Calculated properties

According to LAK on r2SCAN geometries, an O atom (bonded to 1 In, 1 Ga and 2 Zn; to 2 In and 2 Zn without the defect; 3.44 Å from the defect) at interstitial H (charge +1; as a hydroxyl; nearest metals Zn at 2.3 Å, In at 2.6 Å, Ga at 2.6 Å, Zn at 2.7 Å and In at 3.0 Å) in amorphous InGaZnO4 generated with a cooling rate of 270 K/ps (remark: such values missed their lab check; a learned potential made the glass) has a C_Q (e²qQ/h) of ¹⁷O of -1.67 MHz.

According to LAK on r2SCAN geometries, an O atom (bonded to 4 In at 2.12 to 2.38 Å) in amorphous In-Ga-Zn-O (In:Ga:Zn = 10:1:1) (non-defective cell, melt-quench realization 1) (remark: such values missed their lab check; a learned potential made the glass) has a C_Q (e²qQ/h) of ¹⁷O of 3.22 MHz.

At the HSE06 on r2SCAN geometries level, an O atom (bonded to 4 In; 3.17 Å from the defect) at an O vacancy holding one H (charge +1; as H on metal; the missing O was bonded to 3 In; nearest metals In at 1.9 Å, In at 2.3 Å, In at 2.4 Å, In at 3.4 Å and In at 4.0 Å) in In2O3 in the amorphous phase (remark: such values missed their lab check; a learned potential made the glass) shows a C_Q (e²qQ/h) of ¹⁷O of 1.43 MHz.

At the r²SCAN level, an O atom (bonded to 4 In at 2.13 to 2.19 Å) in amorphous In-Ga-Zn-O (In:Ga:Zn = 3:1:1) (non-defective cell, melt-quench realization 1) (remark: such values missed their lab check; a learned potential made the glass) shows a C_Q (e²qQ/h) of ¹⁷O of 2.37 MHz and an EFG asymmetry parameter η of 0.77.

At the r²SCAN level, an O atom (bonded to 1 Ga and 2 Zn; 3.60 Å from the defect) at interstitial H (charge -1; as a hydroxyl; nearest metals Zn at 2.3 Å, Zn at 2.4 Å, Ga at 2.6 Å, Ga at 2.6 Å and Ga at 2.9 Å) in amorphous ternary oxide containing gallium and zinc in a mole ratio of 1 to 2 (remark: such values missed their lab check; a learned potential made the glass; metals trap two of the electrons, and in HSE06 such forms are almost never as stable as charge +1; the sign means little, as η is near 1) shows a C_Q (e²qQ/h) of ¹⁷O of 4.97 MHz and an EFG asymmetry parameter η of 0.96.

At the LAK on r2SCAN geometries level, an O atom (neighbours Zn at 1.97 Å (which has 4 O), Zn at 2.00 Å (4 O), Zn at 2.05 Å (4 O), Zn at 2.16 Å (4 O); 1.97 Å from the defect) at an O vacancy (charge +2; the missing O was bonded to 2 In and 2 Zn; nearest metals Zn at 1.8 Å, Zn at 2.4 Å, In at 2.6 Å, Zn at 2.6 Å and In at 2.7 Å) in amorphous ternary oxide containing indium and zinc in a mole ratio of 1 to 3 (remark: such values missed their lab check; a learned potential made the glass) shows a C_Q (e²qQ/h) of ¹⁷O of -3.76 MHz and an EFG asymmetry parameter η of 0.45.

At the HSE06 on r2SCAN geometries level, an O atom (bonded to 3 In; 3.18 Å from the defect) at an O vacancy holding two H (charge +2; as one H on metal and a hydroxyl; the missing O was bonded to 2 In, 1 Ga and 1 Zn; nearest metals Ga at 1.9 Å, Zn at 2.4 Å, In at 2.7 Å, In at 3.0 Å and In at 3.7 Å) in amorphous In-Ga-Zn-O (In:Ga:Zn = 3:2:1) (remark: such values missed their lab check; a learned potential made the glass) shows a C_Q (e²qQ/h) of ¹⁷O of 6.07 MHz.

According to HSE06 on r2SCAN geometries, an O atom (bonded to 3 In and 1 Ga at 1.86 to 2.55 Å) in amorphous ternary oxide containing indium and gallium in a mole ratio of 3 to 1 (non-defective cell, melt-quench realization 1) (remark: such values missed their lab check; a learned potential made the glass) has a C_Q (e²qQ/h) of ¹⁷O of 3.60 MHz.

At the HSE06 on r2SCAN geometries level, an O atom (bonded to 1 In and 2 Ga; 2.05 Å from the defect) at interstitial H (charge +1; as a hydroxyl; nearest metals Ga at 2.4 Å, Zn at 2.5 Å, Ga at 2.5 Å, Ga at 2.8 Å and In at 2.9 Å) in amorphous In-Ga-Zn oxide (In:Ga:Zn = 2:2:1) (remark: such values missed their lab check; a learned potential made the glass; includes a lasting rearrangement of the glass) shows a C_Q (e²qQ/h) of ¹⁷O of 5.23 MHz.

According to LAK on r2SCAN geometries, an O atom (bonded to 2 Ga and 1 Zn; 3.34 Å from the defect) at an O vacancy (charge 0; the missing O was bonded to 2 Ga and 1 Zn; nearest metals Ga at 1.6 Å, Ga at 1.7 Å, Zn at 1.8 Å, Ga at 3.7 Å and Zn at 3.9 Å) in amorphous In-Ga-Zn-O (In:Ga:Zn = 1:3:2) (remark: such values missed their lab check; a learned potential made the glass) has a C_Q (e²qQ/h) of ¹⁷O of 5.11 MHz.

At the HSE06 on r2SCAN geometries level, an O atom (bonded to 1 In, 1 Ga and 2 Zn; to 1 Ga and 3 Zn without the defect; 3.12 Å from the defect) at an O vacancy holding one H (charge -1; as H on metal; the missing O was bonded to 2 In and 2 Zn; nearest metals Zn at 1.6 Å, In at 1.9 Å, Zn at 2.3 Å, In at 2.8 Å and Zn at 3.5 Å) in amorphous In-Ga-Zn-O (In:Ga:Zn = 1:1:2) (remark: such values missed their lab check; a learned potential made the glass; metals trap two of the electrons, and in HSE06 such forms are almost never as stable as charge +1) shows a C_Q (e²qQ/h) of ¹⁷O of 2.48 MHz.

At the HSE06 on r2SCAN geometries level, an O atom (bonded to 4 Zn; 2.95 Å from the defect) at an O vacancy holding one H (charge +1; as H on metal; the missing O was bonded to 4 Zn; nearest metals Zn at 2.0 Å, Zn at 2.1 Å, Zn at 2.2 Å, Zn at 2.6 Å and Zn at 3.6 Å) in amorphous In-Zn oxide (In:Zn = 1:5) (remark: such values missed their lab check; a learned potential made the glass; includes a lasting rearrangement of the glass) shows a C_Q (e²qQ/h) of ¹⁷O of -2.06 MHz.

At the HSE06 on r2SCAN geometries level, an O atom (bonded to 1 In and 3 Zn; 3.99 Å from the defect) at interstitial H (charge +1; as a hydroxyl; nearest metals Ga at 2.3 Å, Zn at 2.4 Å, Ga at 2.8 Å, In at 3.1 Å and Zn at 3.2 Å) in amorphous In-Ga-Zn-O (In:Ga:Zn = 4:2:3) (remark: such values missed their lab check; a learned potential made the glass) shows a C_Q (e²qQ/h) of ¹⁷O of -1.27 MHz.

At the r²SCAN level, an O atom (bonded to 2 In and 2 Zn at 2.01 to 2.23 Å) (the lower in coupling of 2 such) in amorphous In-Ga-Zn-O (In:Ga:Zn = 2:1:3) (non-defective cell, melt-quench realization 2) (remark: such values missed their lab check; a learned potential made the glass) shows a C_Q (e²qQ/h) of ¹⁷O of 2.69 MHz and an EFG asymmetry parameter η of 0.52.

At the r²SCAN level, an O atom (bonded to 1 Ga and 2 Zn at 1.84 to 2.00 Å) in amorphous ternary oxide containing gallium and zinc in a mole ratio of 1 to 1 (non-defective cell, melt-quench realization 1) (remark: such values missed their lab check; a learned potential made the glass) shows a C_Q (e²qQ/h) of ¹⁷O of 5.34 MHz and an EFG asymmetry parameter η of 0.42.

At the LAK on r2SCAN geometries level, an O atom (bonded to 4 In at 2.12 to 2.33 Å) in amorphous In-Zn oxide (In:Zn = 1:1) (defect-free, quenched sample 3) (remark: such values missed their lab check; a learned potential made the glass) shows a C_Q (e²qQ/h) of ¹⁷O of 2.31 MHz.

At the r²SCAN level, an O atom (neighbours Ga at 1.89 Å (which has 4 O), In at 2.07 Å (4 O), In at 2.13 Å (5 O); 2.08 Å from the defect) at an O vacancy holding one H (charge +1; as H on metal; the missing O was bonded to 3 In and 1 Ga; nearest metals In at 2.1 Å, Ga at 2.1 Å, In at 2.4 Å, In at 2.6 Å and In at 3.3 Å) in amorphous ternary oxide containing indium and gallium in a mole ratio of 2 to 1 (remark: such values missed their lab check; a learned potential made the glass) shows a C_Q (e²qQ/h) of ¹⁷O of 5.15 MHz and an EFG asymmetry parameter η of 0.80.

According to LAK on r2SCAN geometries, an O atom (bonded to 1 In and 3 Ga at 1.86 to 2.24 Å) in amorphous In-Ga-Zn-O (In:Ga:Zn = 2:1:2) (non-defective cell, melt-quench realization 2) (remark: such values missed their lab check; a learned potential made the glass) has a C_Q (e²qQ/h) of ¹⁷O of -1.96 MHz.

According to r²SCAN, an O atom (bonded to 2 In and 2 Zn; 3.12 Å from the defect) at interstitial H (charge +1; as a hydroxyl; nearest metals In at 2.6 Å, In at 2.7 Å, In at 2.8 Å, Ga at 2.8 Å and In at 2.9 Å) in amorphous In-Ga-Zn-O (In:Ga:Zn = 3:1:2) (remark: such values missed their lab check; a learned potential made the glass) has a C_Q (e²qQ/h) of ¹⁷O of 2.63 MHz and an EFG asymmetry parameter η of 0.53.

At the r²SCAN level, an O atom (bonded to 2 In and 2 Zn; 3.17 Å from the defect) at an O vacancy holding two H (charge +2; as one H on metal and a hydroxyl; the missing O was bonded to 3 In and 1 Zn; nearest metals In at 2.1 Å, In at 2.1 Å, In at 2.6 Å, Zn at 2.7 Å and In at 3.6 Å) in amorphous In-Ga-Zn-O (In:Ga:Zn = 5:1:3) (remark: such values missed their lab check; a learned potential made the glass; includes a lasting rearrangement of the glass) shows a C_Q (e²qQ/h) of ¹⁷O of -2.26 MHz and an EFG asymmetry parameter η of 0.43.

At the LAK on r2SCAN geometries level, an O atom (bonded to 3 Ga; 3.01 Å from the defect) at interstitial H (charge -1; as H on metal; nearest metals Zn at 1.7 Å, Ga at 1.9 Å, Ga at 2.5 Å, Ga at 2.8 Å and Zn at 3.1 Å) in amorphous In-Ga-Zn-O (In:Ga:Zn = 1:2:1) (remark: such values missed their lab check; a learned potential made the glass; usually not the lowest form at this charge; includes a lasting rearrangement of the glass) shows a C_Q (e²qQ/h) of ¹⁷O of 5.52 MHz.